Compound; System; Method; Remark; Bader charge of the attacked Si [e]; Bader charge of the leaving O [e]; Bader charge of the molecule's attacking H [e]; Bader charge of the transferred H [e]
amorphous phase of Hf2Si2O5N2; reaction Si-O + H2 → Si-H + H-O of one molecule with one Si-O bond, at one 1.66 Å bond picked as typical, with the attacked Si bonded to 2 O and 2 N, and the leaving O to 1 Si and 2 Hf at angles of 92° and 97° to the bond, at the transition state; r2SCAN+rVV10; "a learned potential made the glass; other bonds change too; the highest of 2 saddles"; 3.12; -1.45; -0.66; 0.56
a-SiO2 with a low mass density; reaction Si-O + H2 → Si-H + H-O of one molecule with one Si-O bond, molecular precursor state at one 125° Si–O–Si bridge selected for a low transition state, bond to be broken 1.63 Å, 4 O on the attacked Si, 2 Si on the leaving O; r2SCAN+rVV10; the glass is a bond-switching model; 3.26; -1.63; 0.00; 0.00